Boltzmann equation in r²SCAN predicts that AuInSe2 (space group R-3m, #166) (temperature: 300) has a r2SCAN direction-averaged lattice thermal conductivity κ_L at 300 K of 3.98 W/(m K), a r2SCAN BTE phonon thermal conductivity κ_ph in the direction of poorest heat conduction at 300 K of 2.92 W/(m K), a κ_ph anisotropy ratio (max/min, 300 K, r2SCAN-BTE) of 2.09, a ⟨Γ/ω⟩ (phonon BTE, r2SCAN, 300 K) of 3.08 % and a relative coherence contribution to the lattice thermal conductivity at 300 K (BTE, r2SCAN) of 2.82 %. Boltzmann equation in r²SCAN predicts that Ca3Al2O6 (space group R3c, #161) (temperature: 300) has a r2SCAN direction-averaged lattice thermal conductivity κ_L at 300 K of 1.55 W/(m K), a r2SCAN BTE phonon thermal conductivity κ_ph in the direction of poorest heat conduction at 300 K of 1.51 W/(m K), a κ_ph anisotropy ratio (max/min, 300 K, r2SCAN-BTE) of 1.07, a ⟨Γ/ω⟩ (phonon BTE, r2SCAN, 300 K) of 4.65 % and a relative coherence contribution to the lattice thermal conductivity at 300 K (BTE, r2SCAN) of 64.83 %. Boltzmann equation in r²SCAN gives Ga6As (space group R-3m, #166) (temperature: 300) (remark: without scattering by electrons; metallic, and in good metals electrons carry most of the heat; the lattice part leaves out scattering by electrons, so may be too high) a r2SCAN direction-averaged lattice thermal conductivity κ_L at 300 K of 2.79 W/(m K), a r2SCAN BTE phonon thermal conductivity κ_ph in the direction of poorest heat conduction at 300 K of 2.11 W/(m K) and a κ_ph anisotropy ratio (max/min, 300 K, r2SCAN-BTE) of 1.49. Boltzmann equation in r²SCAN gives ScB3O6 (space group Ibam, #72) (temperature: 300) a r2SCAN direction-averaged lattice thermal conductivity κ_L at 300 K of 7.19 W/(m K), a r2SCAN BTE phonon thermal conductivity κ_ph in the direction of poorest heat conduction at 300 K of 5.68 W/(m K), a κ_ph anisotropy ratio (max/min, 300 K, r2SCAN-BTE) of 1.72, a ⟨Γ/ω⟩ (phonon BTE, r2SCAN, 300 K) of 2.01 % and a relative coherence contribution to the lattice thermal conductivity at 300 K (BTE, r2SCAN) of 8.05 %. Boltzmann equation in r²SCAN gives SrPbTeO6 (space group P312) (temperature: 300) a r2SCAN direction-averaged lattice thermal conductivity κ_L at 300 K of 5.23 W/(m K), a r2SCAN BTE phonon thermal conductivity κ_ph in the direction of poorest heat conduction at 300 K of 3.46 W/(m K), a κ_ph anisotropy ratio (max/min, 300 K, r2SCAN-BTE) of 1.77, a ⟨Γ/ω⟩ (phonon BTE, r2SCAN, 300 K) of 1.60 % and a relative coherence contribution to the lattice thermal conductivity at 300 K (BTE, r2SCAN) of 2.00 %. Boltzmann equation in r²SCAN predicts that SrYScTe4 (space group Pnma, #62) (temperature: 300) has a r2SCAN direction-averaged lattice thermal conductivity κ_L at 300 K of 1.33 W/(m K), a r2SCAN BTE phonon thermal conductivity κ_ph in the direction of poorest heat conduction at 300 K of 0.85 W/(m K), a κ_ph anisotropy ratio (max/min, 300 K, r2SCAN-BTE) of 2.49, a ⟨Γ/ω⟩ (phonon BTE, r2SCAN, 300 K) of 1.95 % and a relative coherence contribution to the lattice thermal conductivity at 300 K (BTE, r2SCAN) of 14.36 %. Boltzmann equation in r²SCAN gives ordered Cu3Ta0.5Nb0.5Se4 (space group P-4m2, #115) (temperature: 300) a r2SCAN direction-averaged lattice thermal conductivity κ_L at 300 K of 5.16 W/(m K), a r2SCAN BTE phonon thermal conductivity κ_ph in the direction of poorest heat conduction at 300 K of 4.99 W/(m K), a κ_ph anisotropy ratio (max/min, 300 K, r2SCAN-BTE) of 1.05, a mode-averaged phonon linewidth normalized by frequency at 300 K with the r2SCAN meta-GGA of 1.8 % and a relative coherence contribution to the lattice thermal conductivity at 300 K (BTE, r2SCAN) of 1.71 %. Boltzmann equation in r²SCAN predicts that MgAl10O16 (space group Cm, #8) (temperature: 300) has a r2SCAN direction-averaged lattice thermal conductivity κ_L at 300 K of 22.93 W/(m K), a r2SCAN BTE phonon thermal conductivity κ_ph in the direction of poorest heat conduction at 300 K of 18.82 W/(m K), a κ_ph anisotropy ratio (max/min, 300 K, r2SCAN-BTE) of 1.33, a ⟨Γ/ω⟩ (phonon BTE, r2SCAN, 300 K) of 0.83 % and a relative coherence contribution to the lattice thermal conductivity at 300 K (BTE, r2SCAN) of 3.33 %. Boltzmann equation in r²SCAN gives CuCd2BS4 (space group I-4) (temperature: 300) a r2SCAN direction-averaged lattice thermal conductivity κ_L at 300 K of 3.9 W/(m K), a r2SCAN BTE phonon thermal conductivity κ_ph in the direction of poorest heat conduction at 300 K of 2.99 W/(m K), a κ_ph anisotropy ratio (max/min, 300 K, r2SCAN-BTE) of 1.45, a ⟨Γ/ω⟩ (phonon BTE, r2SCAN, 300 K) of 2.20 % and a relative coherence contribution to the lattice thermal conductivity at 300 K (BTE, r2SCAN) of 3.00 %. Boltzmann equation in r²SCAN gives chalcopyrite CdGeAs2 (temperature: 300) a r2SCAN direction-averaged lattice thermal conductivity κ_L at 300 K of 7.26 W/(m K), a r2SCAN BTE phonon thermal conductivity κ_ph in the direction of poorest heat conduction at 300 K of 7.20 W/(m K), a κ_ph anisotropy ratio (max/min, 300 K, r2SCAN-BTE) of 1.02, a ⟨Γ/ω⟩ (phonon BTE, r2SCAN, 300 K) of 1.30 % and a relative coherence contribution to the lattice thermal conductivity at 300 K (BTE, r2SCAN) of 1.65 %. In experiments on CdGeAs2 (I-42d), the thermal conductivity is 4.18 W/(m K). Boltzmann equation in r²SCAN predicts that MnTaO4 (space group P21/c, #14) (temperature: 300) (remark: without scattering by spins) has a r2SCAN direction-averaged lattice thermal conductivity κ_L at 300 K of 5.11 W/(m K), a r2SCAN BTE phonon thermal conductivity κ_ph in the direction of poorest heat conduction at 300 K of 4.52 W/(m K) and a κ_ph anisotropy ratio (max/min, 300 K, r2SCAN-BTE) of 1.29. Boltzmann equation in r²SCAN predicts that MgMnTe2 (space group I-42d, #122) (temperature: 300) (remark: without scattering by spins) has a r2SCAN direction-averaged lattice thermal conductivity κ_L at 300 K of 12.2 W/(m K), a r2SCAN BTE phonon thermal conductivity κ_ph in the direction of poorest heat conduction at 300 K of 11.89 W/(m K) and a κ_ph anisotropy ratio (max/min, 300 K, r2SCAN-BTE) of 1.04.